DFT results

Al3BN4 (P-43m) | PBE+D4 | bulk modulus 224 GPa
FeCoNi<sub>2</sub>B<sub>4</sub> (Cm) | MACE-MPA-0 (machine-learned potential) | bulk modulus 241 GPa
InGa<sub>2</sub>NAs<sub>2</sub> (P3m1) | LDA | bulk modulus 79 GPa
CdAl2S4 (Fd-3m), on the lattice of ZnAl2S4 | SevenNet-0 (machine-learned potential) | bulk modulus 109 GPa [experimental value: unstrained CdAl2S4 (tetragonal, I-4): bulk modulus 44.6 GPa]
CsCl-type ScMg | PBE | bulk modulus 50 GPa
Cd<sub>2</sub>SeTe (P-4m2) | PET-OMAD-S (machine-learned potential) | bulk modulus 45 GPa
Mg<sub>4</sub>GeSiO<sub>8</sub> (F-43m), lattice parameters set to Mg<sub>4</sub>SnSiO<sub>8</sub> values | MACE-MPA-0+D3(BJ) (machine-learned potential) | bulk modulus 130 GPa
NbIr<sub>3</sub> (Pm-3m) | MACE-MPA-0 (machine-learned potential) | bulk modulus 375 GPa